{"compound": "monoclinic YCuSnS3", "space_group": "#11", "method": "PET-OMAD-S (machine-learned potential)", "mean atomic volume [Å3/atom]": 20.7}
{"compound": "tetragonal HfNb3Ru2Zn2", "space_group": "#107", "method": "PBEsol", "ΔEf [eV per atom]": -0.15}
{"compound": "trigonal Cd2SnS2Te", "space_group": "#156", "method": "r²SCAN", "remark": "without LO-TO splitting", "highest Γ-point phonon frequency [cm-1]": 269}
{"compound": "Zn2TaN3", "space_group": "Cmc21", "method": "PET-MAD-S 1.6+D3(BJ) (machine-learned potential)", "lattice thermal conductivity at 300 K, averaged over x, y and z [W/mK]": 31.16, "directionally averaged lattice thermal conductivity at 300 K without isotope scattering [W/mK]": 33.18}
{"compound": "WAs2", "space_group": "C2/m", "system": "+1.2% biaxial strain in the (010) plane", "method": "PBEsol", "mean atomic volume [Å3/atom]": 16.9}
{"compound": "trigonal SnPbSi2S6", "space_group": "#149", "method": "LDA", "remark": "without LO-TO splitting", "highest Γ-point phonon frequency [cm-1]": 556}
{"compound": "η-Ti3N2", "space_group": "#166", "system": "pressure: 5 GPa", "method": "r²SCAN", "cell length a [angstrom]": 2.975, "c lattice constant [angstrom]": 21.35, "density [g/cm^3]": 5.225, "mean nearest-neighbour (NN) spacing [angstrom]": 2.079, "distance from nitrogen to the closest atom in its first coordination shell [angstrom]": 2.070, "longest center-to-vertex distance in the N coordination polyhedron [angstrom]": 2.113}
{"compound": "CsYS2O8", "space_group": "P-3m1", "method": "EV93", "calculated minimum vertical band gap [eV]": 5.622}
{"compound": "monoclinic W5Nb3", "space_group": "#6", "method": "HSE06", "remark": "doubtful: it includes the strain energy of another functional's geometry", "ΔEf [eV per atom]": 0.14}
{"compound": "LaAgGa2Al", "space_group": "I-4m2", "method": "r²SCAN", "electronic density of states near the Fermi level (within about 0.2 eV) [states/eV per atom]": 0.240, "orientationally averaged unscreened plasma frequency [eV]": 4.053, "ωp (basal plane) [eV]": 4.408, "Drude ħω_p (c-axis component) [eV]": 3.229, "orientationally averaged ρλ figure of merit [10⁻¹⁶ Ω m²]": 22.51, "resistivity–mean free path product in the basal plane [10⁻¹⁶ Ω m²]": 20.77}
{"compound": "Sc2TeS", "space_group": "R3m", "method": "LDA", "mean atomic volume [Å3/atom]": 19.7}
{"compound": "orthorhombic MgHg2Zn2Te5", "space_group": "#44", "method": "PBEsol", "bulk modulus B [GPa]": 44}